## adsorbed SiHF3 on the Mo–Si-terminated t-MoSi2(110) surface (t = tetragonal)
optB88-vdW//rev-vdW-DF2 results
remark: the same calculation in rev-vdW-DF2 missed its lab check on binding energies
harmonic Gibbs free energy of adsorption at 10 Pa and 200 °C: 0.11 eV
harmonic Gibbs free energy of adsorption at 10 Pa and 300 °C: 0.35 eV
harmonic Gibbs free energy of adsorption at 10 Pa and 400 °C: 0.58 eV

## ZnInGaO4 [R3m], interstitial Li, ordered model, charge +1, no free-carrier scattering, averaged over directions
r2SCAN + T-matrix and Boltzmann transport results
remark: this method missed its lab check on dopants that give free carriers; the defect's scattering is probably a little low; the real, disordered material conducts heat much less well
κ_lat(300 K) at a defect concentration of 1×10¹⁷ cm⁻³: 24.8 W m⁻¹ K⁻¹
phononic thermal conductivity at 300 K with 1 × 10¹⁸ defects per cubic centimeter: 24.7 W m⁻¹ K⁻¹
κL at 300 K with 1 × 10¹⁹ defects/cm³: 24.3 W m⁻¹ K⁻¹
lattice heat conductivity for 1 × 10²⁰ defects per cubic centimetre at 300 K: 21.6 W m⁻¹ K⁻¹
κ_lat(300 K) at a defect concentration of 1×10²¹ cm⁻³: 14.4 W m⁻¹ K⁻¹

## Al2MgO4 spinel, lanthanum incorporated on the magnesium sublattice (LaMg), chemical potentials referenced to the elemental phases
r2SCAN with HSE06 band edges results
remark: not checked against measurements
E_form (EF at midgap): 0.88 eV
defect charge state q (EF at midgap): 1 e

## atomic chlorine adsorbed as a layer on Si/Ti-terminated Ti5Si3(0001), 1.44 nm² of surface per periodic cell
rev-vdW-DF2 results
remark: the program warned about an electronic state
Φ at 0.7 adsorbates per nm²: 4.52 eV
average Bader charge per adsorbate at a coverage of 0.7 nm⁻²: -0.73 e
Φ at 2.8 adsorbates per nm²: 4.84 eV
average Bader charge per adsorbate at a coverage of 2.8 nm⁻²: -0.68 e
Φ at 11.1 adsorbates per nm²: 5.62 eV
average Bader charge per adsorbate at a coverage of 11.1 nm⁻²: -0.62 e

## TiO2 (anatase) with mixed substitutional and interstitial Be doping (1 in place of Ti and 1 interstitial per 8 f.u.), most favorable arrangement found, P1 symmetry, no external stress, a ≤ b in the ideal anatase frame
LDA results
remark: the same calculation in PBEsol on the r2SCAN+rVV10 structure missed its lab check
clamped-ion permittivity ε∞,a: 6.20
electronic dielectric constant ε∞ along b: 6.45
optical-frequency dielectric constant for E ∥ c: 5.57

## LaAlO3 in the amorphous state, reaction La-O + H2O → La-OH + H-O of one molecule with one La-O bond, at the bond with the most stable TS found
r2SCAN+rVV10 results
remark: barely checked against measurements; a learned potential made the glass; probably about 0.2 eV too low, to judge by coupled cluster on molecules; the search is unsure in glasses with a metal; the molecule may have easier ways to react; the attacked bond doesn't fully break
activation energy Ea from the lowest-energy pre-reaction state at the bond: 0.04 eV

## Al7BN8 [Cm], magnesium incorporated on the aluminum sublattice (MgAl), ordered alloy, Wyckoff position 4b, coordinated by 4 N at an average distance of 1.90 Å
HSE06 results
remark: not checked against measurements
most positive thermodynamically stable charge state: 2 e

## gaseous NbH4, name: niobium tetrahydride
ωB97M-V without VV10//ωB97X-D3(BJ) results
permanent dipole moment: 0.00 D

## molybdenum bromide MoBr4 [C2/m]
r2SCAN+rVV10//rev-vdW-DF2 results
remark: not checked against measurements; open d shells are described poorly without a U
Gibbs formation energy at 200 °C under 1 bar Br2, from solid Mo, harmonic phonons: -0.554 eV/atom
Gibbs formation energy at 300 °C under 1 bar Br2, from solid Mo, harmonic phonons: -0.490 eV/atom
Gibbs formation energy at 400 °C under 1 bar Br2, from solid Mo, harmonic phonons: -0.427 eV/atom

## CH3C-covered Si-terminated C54-TiSi2(111), 1.36 nm² of surface per periodic cell
rev-vdW-DF2 results
remark: not checked against measurements; the surface itself rearranges; at best metastable in rev-vdW-DF2
average formation energy per adsorbate at a coverage of 10.3 nm⁻², relative to gas-phase CH4 and H2: 2.34 eV

## OH-terminated α-cristobalite SiO2(101) with 4.9 single Si-OH groups per nm², band of the O-H stretch of hydrogen-bonded OH bonded to Si (the higher in wavenumber of 2 such; one mode per cell) at the reacting site after the step O-H* + HfCp(NMe2)3 → O-Hf(C5H5)(NMe2)2* + HNMe2, cell covering 1.6 square nanometres
r2SCAN+rVV10 results
remark: such values missed their lab check in r2SCAN+rVV10; the product may have lower forms; rough for a hydrogen-bonded group
anharmonicity-corrected wavenumber (Morse model): 3316 cm^-1

## Hf in place of one Mo atom 2.3 Å below the stepped Mo(321) surface
RPBE on rescaled rev-vdW-DF2 geometries results
remark: the same calculation in rev-vdW-DF2 missed its lab check on pure metals
energy to replace one molybdenum atom with hafnium using the elemental solids as reservoirs: -0.35 eV
ΔE_seg (this site minus the equivalent site at 4.0 Å depth): 0.02 eV

## [Ga(OH)2(H2O)4]⁺ in aqueous solution, singlet state, octahedral geometry
B3LYP-D4/C-PCM with no outer waters results
Ga–O distance to the hydroxido ligand: 1.859 Å
shortest Ga–OH2 bond length: 2.105 Å
maximum Ga–O distance to coordinated water: 2.128 Å

## reaction Ru(PhEt)* → Ru* + PhEt* on Ru(0001), PhEt: ethylbenzene
RPBE//rev-vdW-DF2 results
remark: DFT didn't follow the whole path
transition-state energy relative to the adsorbed reactant: 1.49 eV

## hydroxylated monoclinic ZrO2(-111), with 4.5 bridging OH per nm², tricarbonyl(trimethylenemethane)ruthenium adsorbed on a full inhibitor layer of bis(dimethylamino)dimethylsilane (bound by SiMe2(NMe2)2 + H* → SiC4H12N* + C2H7N; 2.3 per nm²), 1.33 nm² cell, gas at 10 Pa
transition-state theory on ωB97M-V//r2SCAN+rVV10 results
remark: not checked against measurements; the reference layer relaxed to a lower form; with estimated vibrations
common logarithm of the fraction of sites occupied by the intact molecule at equilibrium at 250 °C, disregarding reactions: -10.4

## amorphous In-Ga-Zn-O (In:Ga:Zn = 3:2:1), O atom (neighbours Zn at 2.06 Å (which has 5 O), In at 2.15 Å (5 O), In at 2.16 Å (6 O), In at 2.24 Å (6 O); 2.68 Å from the defect) at interstitial H (charge -1; as H on metal; nearest metals In at 1.9 Å, In at 1.9 Å, Zn at 2.7 Å, In at 3.2 Å and In at 3.3 Å)
HSE06 on r2SCAN geometries results
remark: such values missed their lab check; a learned potential made the glass; usually not the lowest form at this charge
¹⁷O quadrupolar coupling constant C_Q: 2.11 MHz
EFG asymmetry parameter η: 0.69

## bare monoclinic HfO2(-111), ligand transfer O* + NbF5 → O-NbF4* + F*, which hands F to a top Hf atom (originally bonded to 6 O), 1.31 nm² cell
r2SCAN+rVV10 results
zero-point correction to the activation barrier from the adsorbed state: 0.00 eV
change in zero-point energy from the separated reactants to the transition state: 0.04 eV
ZPE correction to the adsorption energy before reaction: 0.04 eV
ZPVE correction to ΔE_rxn (product relative to separated reactants): 0.05 eV

## Si, substitutional platinum (PtSi), lowest-energy structure taken separately for each charge
DD-r2SCAN results
remark: the spin is unsure
(+1/0) CTL above the VBM: 0.37 eV
pressure coefficient of ε(+1/0) − EV: -4 meV/GPa
d[EC − ε(+1/0)]/dP: -13 meV/GPa
expt.: Si (Fd-3m): defect level above the valence band = 0.3 eV (for Pt, donor)

## amorphous WO3 with 4.1 × 10¹⁴ OH/cm² (model of W native oxide), reaction MoOF4 → MoOF3* + F*, 1.46 nm² slab cell, gas phase at 10 Pa
transition-state theory on optB88-vdW//r2SCAN+rVV10 results
remark: r2SCAN+rVV10 missed its lab check on sticking probabilities; one patch of a glass that a learned potential made; other bonds change too; with estimated vibrations
common logarithm of the forward reaction rate coefficient (per second, from the adsorbed state) at 250 °C: 8.7

## Pca2₁ Hf0.5Zr0.5O2 with 3.12% Mg on cation sites, compensated by vacancies on 1.56% of O sites, (001) film, in-plane biaxial strain -2%, a single quasi-random Zr16Hf15MgO63 configuration
r2SCAN+rVV10 results
average Bader charge per Mg atom: 1.77 e
average Bader charge per Hf atom: 2.72 e
average Bader charge per Zr atom: 2.68 e
average Bader charge per O atom: -1.36 e

## reaction GeFI⁺(g) → GeF(g) + I⁺(g)
ωB97M-V//ωB97X-D3(BJ) results
remark: not checked against measurements
E_diss at 0 K: 3.82 eV

## surface-bound N2 on aluminum-terminated θ-CuAl2(001)
rev-vdW-DF2 results
remark: the surface itself rearranges
minimum bond length from adsorbed-species nitrogen to surface aluminum: 1.87 Å
N-N bond length of the adsorbed species: 1.38 Å

## amorphous In-Ga-Zn-O (In:Ga:Zn = 1:4:1), Zn atom (bonded to 3 O; to 4 O without the defect; 2.54 Å from the defect) at interstitial H (charge -1; as a hydroxyl; nearest metals Ga at 2.4 Å, Zn at 2.5 Å, Zn at 2.5 Å, Ga at 2.8 Å and In at 3.0 Å)
HSE06 on r2SCAN geometries results
remark: such values missed their lab check; a learned potential made the glass; it may ionize in a larger cell; metals trap two of the electrons, and in HSE06 such forms are almost never as stable as charge +1
⁶⁷Zn quadrupolar coupling constant C_Q: 14.1 MHz

## pristine rhodium (111) substrate, surface Rh atom (bonded to 9 Rh, and to C of the adsorbate; 0.1 Å above the adsorbate-free surface's top heavy atom; one of 2 alike) beside reacted thiophene (rearranged), adsorbate coverage of 1.01 per nm²
r2SCAN on r2SCAN+rVV10 geometries results
remark: other products may be lower
Bader effective charge of rhodium in the ground state: 0.08 e
Rh Bader charge (core-hole state, incl. hole charge): -0.05 e
difference between the highest and lowest initial-state Rh 3d5/2 shifts of like atoms: 0.12 eV

## aqueous conversion of [Al(C2H3O2)3(H2O)3] (octahedral, singlet, ligand bound by 3 carboxyl O) to [Al(C2H3O2)3(H2O)2] (octahedral, singlet, ligand bound by 4 carboxyl O), balanced by liquid water; ligand, in any protonation state: acetate
LC-ωPBE-D3(BJ)/SMD//B3LYP-D4 with no outer waters results
remark: not checked against measurements
ΔG°(25 °C): 2.2 kJ mol⁻¹

## polar dissociation of an isolated MnO2Cl molecule to MnO2⁺ and Cl⁻ by electron impact
CCSD(T)//ωB97X-D3(BJ) results
remark: not checked against measurements; some of this molecule's thresholds have a large triples correction; a ground state's spin is unsure; spin-contaminated
thermochemical threshold at 0 K: 9.93 eV

## second transition state in the aqueous cleavage of the Si-Si bond of SiH(OH)-SiH2 in the ring SiH(OH)(SiH2)3 (a cluster model of amorphous silicon) by F⁻, 3 further explicit waters, etchant at 1 mol/L, associative path; at this point: Si-Si breaks
B3LYP-D4/C-PCM results
Si(central)–Si(leaving) bond length: 2.689 Å
absolute value of the imaginary frequency: 91 cm^-1

## single Ar atom on a pristine freestanding 1H-MoS2 monolayer
transition-state theory on r2SCAN+rVV10 results
remark: not checked against measurements; rough, by a factor of ten or more; no tunnelling
log10 of the through-sheet barrier-crossing rate (s⁻¹ per pore, from the gas phase at 1 bar, 25 °C): -220.8
log10 A (through-sheet barrier-crossing prefactor A in s⁻¹ per opening, from gas at 1 bar, 25 °C): 4.9
log10 of the through-sheet barrier-crossing rate (s⁻¹ per pore, from the gas phase at 1 bar, 400 °C): -94.8
log10 A (through-sheet barrier-crossing prefactor A in s⁻¹ per opening, from gas at 1 bar, 400 °C): 5.2

## 180° polarization domain wall on (21-30) in wurtzite-structure MgTe, kinked IDB*, kink spacing 2½ cells, migrating by kink motion, -3% biaxial strain perpendicular to the polar axis
r2SCAN+rVV10 results
mean bond distance around Mg atoms in the domain interior: 2.759 Å
d_mean(Mg) at the domain wall: 2.753 Å
d_mean(Mg) at the domain-wall-motion transition state: 2.747 Å

## N on O's site in amorphous In-Ga oxide (In:Ga = 1:1), at an O site originally bonded to Ga at 1.98 Å, Ga at 2.04 Å, In at 2.16 Å, In at 2.54 Å, Fermi level at the conduction band minimum, against ½N2 and ½O2
r2SCAN results
remark: a learned potential made the glass; not checked against measurements, and a related check on crystals missed; one site in one model
E_form, charge state +1: 5.11 eV
E_form, charge state -1: 3.85 eV

## theta-Al2O3 (001) slab model (space group C2/m, 6 cation layers, no substrate), indexed with a = 11.8 Å, b = 2.9 Å, c = 5.6 Å, (2×1) slab, each surface with 5 adsorbed H2O per 34 Å²
r2SCAN+rVV10 results
remark: not checked against measurements; some molecules are loosely bound and turn easily; sensitive to the arrangement of H; the k-mesh can miss a band edge
mean ionization potential (IP) of the top and bottom surfaces: 6.43 eV
electron affinity averaged over both surfaces: 0.94 eV
theoretical bandgap energy (counting any surface states): 5.49 eV

## gas-phase dissociative ionization e⁻ + Hnacnac → nacnac⁺ (rearranged) + H + 2 e⁻, parent molecule: N,N'-dimethyl-2,4-pentanediimine (enamine), nacnac: the neutral radical of the N,N'-dimethyl-2,4-pentanediiminato ligand
ωB97M-V//ωB97X-D3(BJ) results
thermochemical threshold at 0 K: 8.26 eV